First-principles data

According to OFR2, HfNbRuZn (space group I4/mmm, tetragonal) has an average DOS within approximately ±0.4 eV of the Fermi level of 0.766 states/eV per atom and a ΔE$_{mix}$ vs. P4/mmm Hf$_2$RuZn and P4/mmm Nb$_2$RuZn of 49.04 meV per atom.
At the AM05 level, Ta2VIr3Rh3Zn3 (space group Imm2) shows an average DOS within approximately ±0.4 eV of the Fermi level of 0.464 states/eV per atom.